With r²SCAN, we obtain for Pb3In3Cu4Ti6 (space group Amm2) (remark: doubtful: the cell and its end members may not have kept one structure) an alloy formation enthalpy from the P-62m parent compounds Ti3Cu2In3 and Ti3Cu2Pb3 of -4.603 meV atom⁻¹.